| Compound | System | Theory | Remark | Adsorption energy (against half a free [AlMe2Cl]2 molecule) [eV] |
|---|---|---|---|---|
| AlMe2Cl adsorbed on amorphous SiO2 with 4.1 Si-CH3 per nm² | coverage 0.69 per nm², intact | rev-vdW-DF2//r2SCAN+rVV10 | not checked against measurements; one small patch, and a learned potential made the glass | -0.23 |